Relaxed structures from a DFT study of the recoil ejection of S from the surface of initially bare Cu(110), then modified (added S: 1.4 per nm²)

They can include metastable forms, forms that only their symmetry keeps from distorting, and reference structures, such as a clean host or a free molecule. Many lattices were held, and may come from another functional. Learned potentials proposed many of the starting structures, and made any amorphous part.

A slab (64 Cu and 1 S atoms), relaxed in r2SCAN with the first 24 atoms held:
65
Lattice="10.07 0 0 0 7.1206 0 0 0 23.8" pbc="T T F"
Cu 1.259 1.78 2
Cu 3.776 1.78 2
Cu 6.294 1.78 2
Cu 8.811 1.78 2
Cu 1.259 5.34 2
Cu 3.776 5.34 2
Cu 6.294 5.34 2
Cu 8.811 5.34 2
Cu 0 0 3.259
Cu 2.518 0 3.259
Cu 5.035 0 3.259
Cu 7.552 0 3.259
Cu 0 3.56 3.259
Cu 2.518 3.56 3.259
Cu 5.035 3.56 3.259
Cu 7.552 3.56 3.259
Cu 1.259 1.78 4.518
Cu 3.776 1.78 4.518
Cu 6.294 1.78 4.518
Cu 8.811 1.78 4.518
Cu 1.259 5.34 4.518
Cu 3.776 5.34 4.518
Cu 6.294 5.34 4.518
Cu 8.811 5.34 4.518
Cu 0.003 0.003 5.805
Cu 2.514 0.003 5.805
Cu 0.003 3.557 5.805
Cu 2.514 3.557 5.805
Cu 5.036 3.563 5.799
Cu 7.552 3.563 5.799
Cu 5.036 7.118 5.799
Cu 7.552 7.118 5.799
Cu 1.259 1.78 7.11
Cu 3.783 1.78 7.077
Cu 6.294 1.78 7.07
Cu 8.803 1.78 7.077
Cu 1.258 5.34 7.099
Cu 3.769 5.34 7.074
Cu 6.293 5.34 7.085
Cu 8.817 5.34 7.074
Cu 2.522 3.575 8.346
Cu 5.024 3.591 8.35
Cu 10.065 3.575 8.346
Cu 2.522 7.106 8.346
Cu 10.065 7.106 8.346
Cu 7.562 3.59 8.35
Cu 5.024 7.09 8.35
Cu 7.562 7.09 8.35
Cu 6.293 1.78 9.519
Cu 3.734 1.78 9.614
Cu 8.852 1.78 9.614
Cu 1.258 1.78 9.699
Cu 1.258 5.34 9.686
Cu 6.293 5.34 9.733
Cu 3.822 5.34 9.759
Cu 8.763 5.34 9.758
Cu 0.004 3.561 10.817
Cu 2.511 3.561 10.817
Cu 0.004 7.12 10.817
Cu 2.511 7.12 10.817
Cu 5.018 0.082 10.898
Cu 7.567 0.083 10.898
Cu 5.018 3.478 10.898
Cu 7.567 3.478 10.898
S 6.291 1.78 11.902
